Simulation summary

- Cu5MgGe2O8 [C2/m], temperature: 300: r2SCAN (remark: without scattering by spins) phonon thermal conductivity κph in the direction where it is highest, from the Boltzmann equation with r2SCAN at 300 K 24.26 W/m·K, Tr(κL)/3 of the isotopically pure material at 300 K (BTE, r2SCAN functional) 19.93 W/m·K